DFT results

* Fe2O(CO3)2 (space group C2/c, monoclinic): r²SCAN+U+rVV10 3d-projected electron count per Fe site in the occupied bands 5.7, band center ε_3d − E_VBM of occupied Fe states -5.07 eV, 2p-projected electron count per C site in the occupied bands 1.4, band center ε_2p − E_VBM of occupied C states -6.31 eV, 2p-projected electron count per O site in the occupied bands 4.8, band center ε_2p − E_VBM of occupied O states -3.27 eV
* CuMg14ZnO16 (space group Pmmm): r²SCAN+U largest sphere-integrated spin magnetic moment 0.69 μB
* KEuPdO3 (space group C2/m): DFT (r2SCAN) μ0M 0.77 T
* Sr2Ni3P3 (space group Immm, orthorhombic): DFT (r2SCAN) mean atomic volume 16.9 Å3/atom
* Ba5ZrN4F2 (space group Amm2): DFT (r2SCAN) me* 0.65 m_e
* La21Cr8Sn7C12 (space group R3m, rhombohedral): DFT (r2SCAN) total magnetic moment per atom 0.02 μB per atom
* RbTl2HoCl6 (space group R3, rhombohedral): r²SCAN+rVV10 shifted to the HSE06 gap (remark: 4f levels left out) photon energy hν at the 1 per micron onset of direct absorption 5.40 eV, theoretical blueshift of the absorption onset from the bandgap 0.15 eV, photon energy hν at the 10 per micron onset of direct absorption 5.45 eV, coefficient of direct absorption for 589 nm light 0.00 per μm, maximum theoretical PV efficiency for a 0.5-micrometer-thick absorber (direct absorption only) 0.0 %
* Co3FeN4 (space group I-42m, tetragonal): DFT (r2SCAN) spectral reflectance R(λ) at 450 nm 62 %, spectral reflectance R(λ) at 550 nm 66 %, spectral reflectance R(λ) at 633 nm 67 %, spectral reflectance R(λ) at 650 nm 67 %
* Cs2TlUCl6 (space group Pmmn, orthorhombic): r²SCAN+U mean Cs Bader volume 41.1 Å^3, mean Tl Bader volume 32.4 Å^3, mean U Bader volume 21.5 Å^3, mean Cl Bader volume 36.2 Å^3
* RbLiBr2 (space group Cmcm): GW (G0W0@r²SCAN) theoretical smallest direct band-gap energy Eg,dir 7.33 eV, VBM quasiparticle weight Z 0.82, quasiparticle renormalization factor Z at the CBM 0.87, theoretical band gap with SOC 7.23 eV, theoretical spin-orbit-corrected direct band-gap energy 7.23 eV
* MgPd2Ga (space group Cmcm): DFT (r2SCAN) ε2 at 3 eV excluding the intraband (Drude) term 6.5, ε2 at 5 eV excluding the intraband (Drude) term 6.7
* Li2Mn2OF6 (space group P-1): r²SCAN+U opposite-spin valence band edge below the VBM 1.61 eV, absolute difference between majority- and minority-spin CBM energies 2.05 eV
* InAlSeS2 (space group Cmc21, orthorhombic): r²SCAN+rVV10 electron effective mass along the a axis 0.30 m_e, electron effective mass along the b axis 0.33 m_e, electron effective mass me* along the c direction 0.35 m_e
* CsCa(NO2)3 (space group R3, rhombohedral): DFT (r2SCAN) theoretical band gap 3.11 eV
* Cs2KMnF6 (space group I4/mmm, tetragonal): r²SCAN+U shifted to the HSE06 gap long-wavelength index of refraction 1.51, electronic dielectric constant 2.28, refractive index n (λ = 589 nm) 1.52, birefringence in the long-wavelength limit 0.042, birefringence Δn at 589 nm 0.045, Abbe number 71
* BaSrNi (space group C2/m, monoclinic): r²SCAN+rVV10 distance between nearest nickel atoms 2.29 angstrom, first-neighbor distance r(Ba–Ni) 2.98 angstrom, first-neighbor distance r(Sr–Ni) 3.01 angstrom